* methyl-terminated amorphous SiO2 with residual OH (2.8 Si-CH3 and 1.4 OH per nm²), a model of SiOCH, FC6H4NH2 adsorbed, lateral cell area 1.45 nm², under 10 Pa of gas: transition-state theory on HSE06-D3(BJ)//r²SCAN+rVV10 (remark: not checked against measurements; one patch of a glass that a learned potential made; the slab may have a lower form) log10 of the equilibrium fractional coverage by the intact molecule, ignoring reactions (250 °C) -4.4